Computed values

r2SCAN ΔSCF on r2SCAN+rVV10 geometries run on clean (001) face of HfO2 in the monoclinic phase, surface Hf atom (bonded to 6 O, and to F of the adsorbate; 1.2 Å below the adsorbate-free surface's top heavy atom) beside intact adsorbed BF3, at a coverage of 0.95/nm² (remark: its lab check passed, but had no case like this; the surface is metastable, as it has a lower form; partly dissociated, with a bond stretched by over 18%; its calibration, in a metal, may not carry over; at best metastable, as a reacted form is lower; a bond of the surface opens; less sure for a transition metal in a compound) finished: Hf 4f7/2 binding energy (referenced to the vacuum level of the adsorbate-free surface, calibrated to one measured line) = 22.29 eV